Simulation summary

aqueous [Co(C5HF6O2)(H2O)4]⁺, octahedral, quartet, ligand bound by 2 carbonyl O; ligand, in any protonation state: hexafluoroacetylacetonate | B3LYP-D4/C-PCM with no outer waters | r(O–H) for the most positive H: 0.971 angstrom | vibrational ZPE: 428.2 kJ/mol | Co coordination number: 6
aqueous [Co(C4H5NO4)(H2O)3], octahedral, quartet, ligand bound by 1 amine N and 2 carboxyl O; ligand, in any protonation state: L-aspartate | B3LYP-D4/C-PCM with no outer waters | r(O–H) for the most positive H: 0.971 angstrom | vibrational ZPE: 456.8 kJ/mol | Co coordination number: 6
aqueous-phase [Fe(H3SiO4)2(H2O)4], octahedral, quintet, ligand bound by 2 O, protonated at O ×6; ligand, in any protonation state: silicate | B3LYP-D4/C-PCM with no outer waters | r(O–H) for the most positive H: 0.971 angstrom | vibrational ZPE: 513.2 kJ/mol | Fe coordination number: 6
dication [Ti(C2H5NO2)(OH)(H2O)4]²⁺ in water, octahedral, doublet, ligand bound by 1 carboxyl O, protonated at amine N; ligand, in any protonation state: glycinate | B3LYP-D4/C-PCM with no outer waters | r(O–H) for the most positive H: 0.971 angstrom | vibrational ZPE: 507.2 kJ/mol | Ti coordination number: 6
aqueous [Cr(C2H8N2)(OH)(H2O)3]²⁺, octahedral, quartet, ligand bound by 2 amine N; ligand, in any protonation state: ethylenediamine | B3LYP-D4/C-PCM with no outer waters | r(O–H) for the most positive H: 0.973 angstrom | vibrational ZPE: 536.2 kJ/mol | Cr coordination number: 6
aqueous [Sn(C2H6O7P2)(OH)(H2O)]⁻, distorted seesaw, singlet, ligand bound by 2 phosphoryl O, protonated at alcohol O and phosphoryl O ×2; ligand, in any protonation state: 1-hydroxyethane-1,1-diphosphonate | B3LYP-D4/C-PCM with no outer waters | r(O–H) for the most positive H: 0.971 angstrom | vibrational ZPE: 378.9 kJ/mol | Sn coordination number: 4
aqueous [WO2F(OH)3]³⁻, distorted octahedral, doublet | B3LYP-D4/C-PCM with no outer waters | r(O–H) for the most positive H: 0.968 angstrom | vibrational ZPE: 116.2 kJ/mol | W coordination number: 6
[Cd(C4H5O6)(H2O)6]+ in water, capped trigonal prismatic, singlet, ligand bound by 1 carboxyl O, protonated at alcohol O ×2 and carboxyl O; ligand, in any protonation state: L-tartrate | B3LYP-D4/C-PCM with no outer waters | r(O–H) for the most positive H: 0.978 angstrom | vibrational ZPE: 655.1 kJ/mol | Cd coordination number: 7
aqueous [La(H2PO4)2(H2O)7]⁺, tricapped trigonal prismatic, singlet, ligand bound by 2 phosphoryl O, protonated at phosphoryl O ×4; ligand, in any protonation state: phosphate | B3LYP-D4/C-PCM with no outer waters | r(O–H) for the most positive H: 0.973 angstrom | vibrational ZPE: 646.3 kJ/mol | La coordination number: 9